With r2SCAN, we obtain for trigonal AuNiGe<sub>2</sub> (#164) a real part of the dielectric function at 633 nm of -9.1 and a dielectric loss factor ε″ at 633 nm wavelength of 22.
Calculations on V12CoSi3 (Pmmm) with r2SCAN (remark: metallic, and in good metals electrons carry most of the heat) yield a Pugh's ratio B/G of 1.99, a speed of longitudinal sound waves of 7.56 km/s, a transverse sound velocity of 4.15 km/s, an average speed of sound of 4.62 km/s, a Θ<sub>D</sub> of 591 K and an amorphous limit of the lattice thermal conductivity of 1.6 W/mK.
Calculations on Zr2Ir2In (P4/mbm) with r2SCAN yield an occupation n_5p per In atom of 2.3 and an indium 5p band centre (filled states only, Fermi level at zero) of -3.04 eV.
Calculations on K2NHS2O7 (P21/c) with r2SCAN shifted to the HSE06 gap yield a RI at 589 nm (along a) of 1.52, a refractive index along c* at a wavelength of 589 nm of 1.53 and a real part of the refractive index for E ∥ b at 589 nm of 1.57.